| formula | symmetry | system | method | remark | formation enthalpy [eV] |
|---|---|---|---|---|---|
| Be1 S2 Te1 Zn2 | #44 | neutral Te-on-S antisite (next to 4 Zn), 30-atom supercell, elemental reference states | PET-MAD-S 1.6+D3(BJ) (machine-learned potential) | - | 1.31 |
| C1 Ge4 Sn1 | #156 | neutral vacancy on the Ge sublattice (next to 4 Ge), 24-atom supercell, elemental reference states | DFT (PBE) | - | 0.20 |
| B2 Fe1 Ni1 | #11 | neutral vacancy on the Fe sublattice, 32-atom supercell, elemental reference states | DFT (PBE) | doubtful: it includes the strain energy of another functional's geometry | 1.78 |
| Si1 Sn9 | #8 | neutral vacancy on the Sn sublattice (site 5 of 9), 30-atom cell, Sn-rich growth conditions | DFT (r2SCAN) | doubtful: it includes the strain energy of another functional's geometry | 1.95 |
| Ir2 Mg1 Si1 | #225 | neutral Mg-on-Si antisite, 32-atom supercell, elemental reference states | PET-OMAD-S (machine-learned potential) | - | 0.12 |
| Ga3 Ru1 | #136 | neutral vacancy on the Ru sublattice, 32-atom cell, Ru-rich growth conditions | PET-MAD-S 1.6 (machine-learned potential) | - | 3.15 |
| Zn3CS | R32 | neutral C interstitial, 30-atom cell, from the pure elements | optB88-vdW | doubtful: it includes the strain energy of another functional's geometry | 1.67 |
| Al1 As6 In5 | #156 | neutral vacancy on the As sublattice (site 3 of 6), 36-atom supercell, elemental reference states | DFT (PBE) | doubtful: it includes the strain energy of another functional's geometry | 3.25 |
| Pt3Ni5Si8 | Pm | neutral Si interstitial, 32-atom cell, from the pure elements | DFT (PBEsol) | doubtful: it includes the strain energy of another functional's geometry | 1.66 |
| TiNbSi4 | F222 | neutral Ti-on-Nb antisite, 36-atom cell, from the pure elements | DFT (PBE) | doubtful: it includes the strain energy of another functional's geometry | -0.10 |
| antifluorite Be2B | Fm-3m | neutral Be vacancy, 48-atom cell, Be-rich | PET-OMAD-S (machine-learned potential) | - | 2.80 |
| hexagonal La2O3 | - | neutral La self-interstitial, 30-atom cell, O-rich growth conditions | SevenNet-0 (machine-learned potential) | - | 12.65 |
| Mg1 Mn1 O3 | #148 | neutral Li interstitial defect, 40-atom supercell, elemental reference states | DFT (PBEsol) | - | -1.35 |
| As2 Ga1 In1 | #1 | neutral vacancy on the As sublattice (site 6 of 6), 24-atom supercell, elemental reference states | DFT (PBEsol) | - | 1.91 |
| Hf3 S8 Ti1 | #10 | neutral vacancy on the S sublattice (site 2 of 3), 24-atom supercell, elemental reference states | vdW-DF2 | doubtful: it includes the strain energy of another functional's geometry | 2.86 |
| Al6C3N2 | R-3m | neutral N-on-Al antisite (next to 1 C and 3 N), 33-atom cell, from the pure elements | revTPSS | doubtful: it includes the strain energy of another functional's geometry | 5.28 |
| Ag1 Be4 Li3 P4 | #107 | neutral vacancy on the P sublattice (site 1 of 3), 24-atom supercell, elemental reference states | MACE-MPA-0 (machine-learned potential) | - | 1.44 |
| Cd1 Mg1 O4 Zn2 | #6 | neutral Li interstitial defect, 32-atom supercell, elemental reference states | DFT (r2SCAN) | - | -0.30 |
| Mo3 S8 Ta1 | #187 | neutral H interstitial defect, 36-atom supercell, elemental reference states | PET-OMat-S (machine-learned potential) | doubtful: it includes the strain energy of another functional's geometry | 0.92 |
| Ni1 Pd1 Si4 | #166 | neutral Ni-on-Si antisite (next to 1 Ni, 3 Pd and 6 Si), 24-atom supercell, elemental reference states | DFT (PBEsol) | - | 0.02 |
| F1 Si2 Y3 | #115 | neutral vacancy on the Y sublattice (16-fold site), 24-atom supercell, elemental reference states | DFT-LDA | doubtful: it includes the strain energy of another functional's geometry | 2.72 |
| Sn3SiGe4 | P-43m | neutral Si-on-Sn antisite, 32-atom cell, from the pure elements | PET-OMat-S (machine-learned potential) | - | 0.14 |
| Mo1 Si6 W2 | #21 | neutral vacancy on the W sublattice, 36-atom supercell, elemental reference states | DFT (PBE) | - | 2.12 |
| Al3 In1 O6 | #146 | neutral vacancy on the Al sublattice (site 2 of 3), 40-atom supercell, elemental reference states | MACE-MPA-0 (machine-learned potential) | - | 11.24 |
| Br1 I3 Pb2 | #156 | neutral Br-on-Pb antisite (next to 3 Br and 3 I), 24-atom supercell, elemental reference states | vdW-DF-cx | doubtful: it includes the strain energy of another functional's geometry | 2.56 |
| In3GaN4 | P3m1 | neutral In-on-Ga antisite, 32-atom cell, from the pure elements | PET-OMat-S+D3(BJ) (machine-learned potential) | - | 0.67 |
| Al2 As2 In3 Sb3 | #44 | neutral In-on-Al antisite (next to 2 As and 2 Sb), 30-atom supercell, elemental reference states | DFT (PBE) | - | 0.19 |
| C1 N3 Nb1 Ti3 | #160 | neutral vacancy on the Ti sublattice (site 3 of 3), 32-atom supercell, elemental reference states | DFT (r2SCAN) | doubtful: it includes the strain energy of another functional's geometry | 3.66 |
| K2 Nb1 O6 Ta1 | #123 | neutral vacancy on the K sublattice, 30-atom supercell, elemental reference states | DFT (PBEsol) | - | 4.44 |
| Ge1 Si5 Sn6 | #1 | neutral Li interstitial defect, 24-atom supercell, elemental reference states | DFT (r2SCAN) | - | -0.21 |
| Al6 Ga1 In4 N12 Y1 | #1 | neutral Ga-on-In antisite (site 1 of 4), 24-atom supercell, elemental reference states | PET-OMat-S (machine-learned potential) | - | -0.93 |
| Ge1 N4 Si1 Sn1 | #8 | neutral vacancy on the Ge sublattice (6-fold site), 28-atom supercell, elemental reference states | PET-OMat-S+D3(BJ) (machine-learned potential) | - | 6.30 |